First-principles data

| Compound | Space group | Case | Functional | Remark | CBM depth below vacuum [eV] | lab value |
|---|---|---|---|---|---|---|
| ordered Hf0.75Zr0.25Se2 | P2/m | nanosheet, 2 monolayers | rev-vdW-DF2 | - | 5.31 | - |
| (100)-oriented orthorhombic magnesium silicon nitride surface | - | 8.0 Å thick film | GGA-PBE | - | 2.67 | - |
| PtS2 (platinum disulphide) | P-3m1 | nanosheet, 3 monolayers | PBE+D3(BJ) | - | 4.87 | - |
| Na2MgCl4 | Pbam | (100) surface, 6.9 Å film | HSE06@PBE | - | 2.65 | - |
| (100)-oriented ordered In0.6Ga0.4As surface | Imm2 | 8.4 Å thick film | GGA-PBEsol | - | 3.96 | - |
| Sn3GeS4Se4 | - | sheet | GGA-PBE | doubtful | 5.37 | - |
| (001)-oriented rock-salt barium monoselenide surface | - | 16.4 Å thick film | PBEsol+SOC | - | 2.53 | BaSe (cubic, Fm-3m): electron affinity = 0.95 eV (298 K) |
| AlPO4 | P21 | (001) surface, 13.5 Å film | GGA-PBE | - | 3.32 | - |
| (11-20)-oriented Sn2GeSeTe2 surface | P3m1 | 4.3 Å thick film | WC | - | 3.80 | - |
| (110)-oriented fluorite-type strontium dichloride surface | - | 12.2 Å thick film | r²SCAN | - | 1.14 | - |
| (110)-oriented β-YPS surface | - | 10.7 Å thick film | GGA-PBE | - | 1.98 | - |
| (11-20)-oriented ordered InAs0.5P0.5 surface | P3m1 | 6.3 Å thick film | PBE0@PBE | - | 3.65 | - |
| rutile SnO2 | P42/mnm | (100) surface, 4.8 Å film | HSE06@PBE | - | 6.17 | SnO2 (P42/mnm): electron affinity = 4.8 eV |
| InSbSeTe2 | R3m | nanosheet, 1 monolayer | r2SCAN+rVV10 | doubtful | 4.36 | - |
| (100)-oriented o-hafnium(IV) oxide surface | Pca2_1 | 7.9 Å thick film | GGA-PBE | - | 2.95 | HfO2 (phase not stated): electron affinity = 2.7 eV |
| HfSSe | Cm | nanosheet, 2 monolayers | r2SCAN+D3(BJ) | doubtful | 5.02 | - |